DFT results

Q: What does RPBE on r²SCAN geometries give for silicon on a molybdenum site at a coherent twin boundary (CTB) on (112) in Mo (molybdenum) [No. 229] (remark: not checked against measurements)?
A: The E<sub>seg</sub> at the site nearest the fault plane, negative for binding is -0.006 eV and the E<sub>seg</sub> at the most stable site near the fault, negative for binding is -0.174 eV.

Task: estimate the PBEsol on rescaled r²SCAN geometries (VASP) result for S substituting for C at an intrinsic stacking fault (ISF) on (111) in SiC (carborundum) [No. 216] (charge 0) (remark: not checked against measurements; the charge may not stay on the guest).
Answer: E<sub>seg</sub> at the site nearest the fault plane, negative for binding 0.758 eV and E<sub>seg</sub> at the most stable site near the fault, negative for binding 0.183 eV

Task: estimate the RPBE on r²SCAN geometries result for substitutional Ca solute on the Ru site at the (0001) deformation fault (I2) in Ru (elemental ruthenium) [No. 194] (remark: not checked against measurements; the reference site may not be converged).
Answer: E<sub>seg</sub> at the site nearest the fault plane, negative for binding -0.945 eV

Task: estimate the r²SCAN result for cadmium on a tantalum site at a coherent twin boundary (CTB) on (112) in Ta (elemental tantalum) [No. 229] (after sliding sideways from the ideal structure) (remark: not checked against measurements).
Answer: E<sub>seg</sub> at the site nearest the fault plane, negative for binding -0.006 eV

Q: What does PBEsol on r²SCAN geometries give for B on an interstitial site at the deformation-type I2 stacking fault on (0001) in Re (rhenium) [No. 194] (remark: not checked against measurements)?
A: The minimum segregation energy over the fault sites (E<sub>seg</sub> < 0 when bound) is 0.029 eV.

Task: estimate the PBEsol on r²SCAN geometries result for Na interstitial at the (111) coherent twin boundary in BN (boron nitride) [No. 216] (a rotation twin, charge +1) (remark: not checked against measurements).
Answer: minimum segregation energy over sites in the planar fault, for the side of the polar fault on which the defect has the lower energy, negative if bound to the fault -1.931 eV

Task: estimate the PBEsol on rescaled r²SCAN geometries (VASP) result for oxygen interstitial at an intrinsic-type stacking fault with (111) fault plane in Si (elemental silicon) [No. 227] (charge 0) (remark: not checked against measurements).
Answer: minimum segregation energy over the fault sites (E<sub>seg</sub> < 0 when bound) -0.006 eV

Task: estimate the r²SCAN result for Ag substituting for Cd at an intrinsic stacking fault (ISF) on (111) in CdTe (cadmium(II) telluride) [No. 216] (charge -1) (remark: not checked against measurements).
Answer: dopant segregation energy at the site closest to the fault plane, taken from the side of the polar fault with the lower dopant energy, negative values meaning segregation is favored 0.022 eV and minimum segregation energy over sites near the planar fault, for the side of the polar fault on which the defect has the lower energy, negative if bound to the fault 0.008 eV

Task: estimate the PBEsol on r²SCAN geometries result for tin on a tungsten site at a coherent twin boundary (CTB) on (112) in W (wolfram) [No. 229] (remark: not checked against measurements).
Answer: E<sub>seg</sub> at the site nearest the fault plane, negative for binding -0.208 eV and E<sub>seg</sub> at the most stable site near the fault, negative for binding -0.354 eV

Q: What does r²SCAN give for F substituting for O at the I1 intrinsic stacking fault on (0001) in ZnO (zinc monoxide) [No. 186] (charge +1) (remark: not checked against measurements)?
A: The dopant segregation energy at the site closest to the fault plane, taken from the side of the polar fault with the lower dopant energy, negative values meaning segregation is favored is 0.064 eV and the minimum segregation energy over sites near the planar fault, for the side of the polar fault on which the defect has the lower energy, negative if bound to the fault is -0.001 eV.

Q: What does PBEsol on rescaled r²SCAN geometries (VASP) give for germanium on a gallium site at a coherent twin boundary (CTB) on (111) in GaP (gallium monophosphide) [No. 216] (a rotation twin, charge +1) (remark: not checked against measurements; uncertain by about 0.005 eV from the potential step across the fault)?
A: The dopant segregation energy at the site closest to the fault plane, taken from the side of the polar fault with the lower dopant energy, negative values meaning segregation is favored is 0.000 eV and the minimum segregation energy over sites near the planar fault, for the side of the polar fault on which the defect has the lower energy, negative if bound to the fault is -0.005 eV.

Task: estimate the PBEsol on r²SCAN geometries result for Ir substituting for Rh at an intrinsic stacking fault (ISF) on (111) in Rh (elemental rhodium) [No. 225] (remark: not checked against measurements).
Answer: E<sub>seg</sub> at the site nearest the fault plane, negative for binding 0.017 eV and E<sub>seg</sub> at the most stable site near the fault, negative for binding -0.001 eV

Q: What does HSE06 on r²SCAN geometries give for Sb substituting for N at the I1 intrinsic stacking fault on (0001) in AlN (aluminium nitride) [No. 186] (charge 0) (remark: not checked against measurements)?
A: The E<sub>seg</sub> at the site nearest the fault plane, negative for binding is -0.343 eV.

Task: estimate the RPBE on r²SCAN geometries result for C on Si's site at the stacking fault on (0001) in TaSi2 [P6222] (with a shift of 1/6[2-1-10]) (remark: not checked against measurements).
Answer: E<sub>seg</sub> at the site nearest the fault plane, negative for binding -0.201 eV and E<sub>seg</sub> at the most stable site near the fault, negative for binding -0.720 eV

Task: estimate the RPBE on r²SCAN geometries result for W_Rh at the (110) APB in RhAl (rhodium aluminide) [No. 221] (with a shift of 1/2[1-11], after sliding sideways from the ideal structure) (remark: not checked against measurements; the reference site may not be converged; the guest's magnetic state differs between sites).
Answer: E<sub>seg</sub> at the site nearest the fault plane, negative for binding 0.055 eV

Q: What does r²SCAN+rVV10 on rescaled rev-vdW-DF2 geometries give for Sn in place of one Co atom 0.9 Å below the Co/Si-terminated CoSi(100) surface (Sn relaxes off the site) (remark: the same calculation in rev-vdW-DF2 missed its lab check on pure metals; the slab may have a lower magnetic state)?
A: The E<sub>seg</sub> (vs. equivalent site 4.3 Å deep, negative when this site is preferred) is -4.69 eV.

Q: What does HSE06 on r²SCAN geometries give for an interstitial Na atom at the (10-10) inversion domain boundary (IDB* structure) in GaN (gallium mononitride) [No. 186] (charge +1) (remark: not checked against measurements)?
A: The minimum segregation energy over the fault sites (E<sub>seg</sub> < 0 when bound) is -1.146 eV.

Task: estimate the RPBE on r²SCAN geometries result for Y_Cu at the (111) extrinsic stacking fault in Cu (copper) [No. 225] (remark: not checked against measurements).
Answer: E<sub>seg</sub> at the site nearest the fault plane, negative for binding -0.063 eV

Task: estimate the PBEsol on r²SCAN geometries result for Fe on Ga's site at the intrinsic stacking fault on (111) in GaSb [F-43m] (charge 0) (remark: not checked against measurements).
Answer: E<sub>seg</sub> at the site nearest the fault plane, negative for binding -0.058 eV

Task: estimate the RPBE on rescaled rev-vdW-DF2 geometries result for one Ge atom replacing one Sc atom 2.6 Å under the Sc-terminated (010) face of ScSi (axes c < a < b) (remark: the same calculation in rev-vdW-DF2 missed its lab check on pure metals; run without spin, though it may be magnetic; reference state: run without spin, though it may be magnetic).
Answer: E<sub>seg</sub> (vs. equivalent site 4.8 Å deep, negative when this site is preferred) -0.22 eV

Q: What does rev-vdW-DF2 give for a substitutional Pt atom in the top layer of Al(111) (remark: this method missed its lab check on pure metals; reference state: run without spin, though it may be magnetic)?
A: The E<sub>seg</sub> (vs. equivalent site 4.7 Å deep, negative when this site is preferred) is 0.07 eV.

Task: estimate the PBEsol on rescaled r²SCAN geometries (VASP) result for arsenic on a gold site at a coherent twin boundary (CTB) on (111) in Au (gold) [No. 225] (remark: not checked against measurements).
Answer: E<sub>seg</sub> at the site nearest the fault plane, negative for binding -0.050 eV

Task: estimate the PBEsol on r²SCAN geometries result for N on Si's site at the stacking fault on (001) in TiSi2 [Fddd] (with a shift of 1/4[110], axes b < a < c) (remark: not checked against measurements; the reference site may not be converged; a lower structure may be missing).
Answer: E<sub>seg</sub> at the site nearest the fault plane, negative for binding -0.201 eV

Q: What does PBEsol on r²SCAN geometries give for Pb on Pt's site at the coherent twin boundary on (111) in Pt [Fm-3m] (remark: not checked against measurements)?
A: The E<sub>seg</sub> at the site nearest the fault plane, negative for binding is -0.115 eV.

Task: estimate the RPBE on rescaled rev-vdW-DF2 geometries result for P substituting for one Ir atom at a depth of 0.8 Å in Si-terminated IrSi(011) (axes b < a < c, P relaxes off the site) (remark: the same calculation in rev-vdW-DF2 missed its lab check on pure metals; metastable, as the impurity lies lower away from the site; reference state: a whole plane shifted sideways, so it may depend on the slab's size).
Answer: E<sub>seg</sub> (vs. equivalent site 3.5 Å deep, negative when this site is preferred) -0.70 eV

Task: estimate the r²SCAN result for osmium on a silver site at a coherent twin boundary (CTB) on (111) in Ag (metallic silver) [No. 225] (remark: not checked against measurements).
Answer: E<sub>seg</sub> at the site nearest the fault plane, negative for binding 0.050 eV and E<sub>seg</sub> at the most stable site near the fault, negative for binding 0.024 eV

Task: estimate the r²SCAN result for Ru_Sc at the (111) SISF in Al<sub>3</sub>Sc (scandium trialuminide) [No. 221] (with a shift of 1/3[-1-12]) (remark: not checked against measurements; the reference site may not be converged; a lower structure may be missing).
Answer: E<sub>seg</sub> at the site nearest the fault plane, negative for binding -0.530 eV and change in fault energy per 1% of sites, estimated for a dilute random solid solution -9.9 mJ/m²

Q: What does PBEsol on rescaled r²SCAN geometries (VASP) give for Ge_Ga at the (111) extrinsic stacking fault in GaAs (gallium monoarsenide) [No. 216] (charge +1) (remark: not checked against measurements; uncertain by about 0.005 eV from the potential step across the fault)?
A: The dopant segregation energy at the site closest to the fault plane, taken from the side of the polar fault with the lower dopant energy, negative values meaning segregation is favored is -0.003 eV and the minimum segregation energy over sites near the planar fault, for the side of the polar fault on which the defect has the lower energy, negative if bound to the fault is -0.008 eV.

Task: estimate the r²SCAN result for Co on Ir's site at the top of the slip by 1/6[11-2] on (111) in Ir [Fm-3m] (remark: not checked against measurements).
Answer: E<sub>seg</sub> at the site nearest the fault plane, negative for binding -0.018 eV, E<sub>seg</sub> at the most stable site near the fault, negative for binding -0.048 eV and change in fault energy per 1% of sites, estimated for a dilute random solid solution -1.7 mJ/m²

Task: estimate the rev-vdW-DF2 result for S in place of one Si atom 3.1 Å below the Ni-terminated δ-Ni2Si(100) surface (axes b < a < c) (remark: this method missed its lab check on pure metals).
Answer: E<sub>seg</sub> (vs. equivalent site 3.5 Å deep, negative when this site is preferred) -0.09 eV

Task: estimate the PBEsol on r²SCAN geometries result for Si_As at the (110) APB in AlAs (aluminium arsenide) [No. 216] (after sliding sideways from the ideal structure, charge -1) (remark: not checked against measurements; the reference site may not be converged).
Answer: E<sub>seg</sub> at the site nearest the fault plane, negative for binding -0.522 eV

Q: What does PBEsol on r²SCAN geometries give for interstitial H at the I3 (T2) stacking fault on (0001) in Ge (germanium) [No. 194] (charge +1) (remark: not checked against measurements)?
A: The E<sub>seg</sub> at the lowest-energy site in or beside the fault (negative means bound) is -0.034 eV.